Computed values

Formula	Case	Functional	Remark	Result
o-Hf0.5Zr0.5O2 (Pca2₁, polar) with 1.56% of O sites vacant and uncompensated	(111) film at +2% biaxial strain, one quasi-random Hf16Zr16O63 cell, uniform polarization reversal with oxygen crossing the cation planes, through Pbcm	DFT-r2SCAN	the same calculation in r2SCAN+rVV10 missed its lab check; real films switch at far lower fields	theoretical intrinsic coercivity from the steepest slope of the polarization-reversal path, forward 16.2 MV/cm; backward intrinsic coercive field (maximum-slope estimate from the switching path) 17.1 MV/cm
gallium arsenide (GaAs)	substitutional titanium on the gallium site (Ti_Ga), charge -1, 2 unpaired electrons	DFT-r2SCAN	-	off-center displacement of Ti 0.00 angstrom
O on C's site with added H near the interface of nitrided SiO2 on the polar faces of 4H-SiC	3.3 Å into the 4H-SiC from interface 1, the Si face, (0001), of 4H-SiC against nitrided SiO2	DFT-r2SCAN	one site in one model; shallow levels aren't counted	favored charge state with the Fermi energy at the 4H-SiC VBM 1 e; defect charge state with the Fermi level at the conduction band edge of 4H-SiC 0.00 e
β-Si3N4(0001) surface bearing 6.0 OH and 6.0 NH per nm², with 4.0 HCl per nm² adsorbed	1.50 nm² cell	HSE06//r2SCAN+rVV10	a rebuilt layer, which a real surface needn't reach; the starting surface has a lower form	valence band edge of the top half of the slab, referenced to the vacuum level -7.41 eV; E_CBM − E_vac for the slab's top half -1.40 eV